We ran transition-state theory on rev-vdW-DF2//r2SCAN+rVV10 on the reaction [C4H9S]* + Y(MeCp)3 → MeCp* + [C4H9S]Y(MeCp)2 (Y(MeCp)3 = tris(methylcyclopentadienyl)yttrium) at a full inhibitor layer of butanethiol (bound by BuSH + OH* → C4H9S* + H2O; 3.3 per nm²) on amorphous HfO₂ surface with an OH density of 6.7 nm⁻² (1.19 nm² cell, gas at 10 Pa) (remark: not checked against measurements; in the adsorbed product the ligand only bridges to the surface; one patch of a glass that a learned potential made; with estimated vibrations) and found that its Arrhenius activation energy of the gaseous product's desorption step, 250 °C is 1.35 eV and its log10 k in s⁻¹ for the product desorption step at 250 °C is 8.3.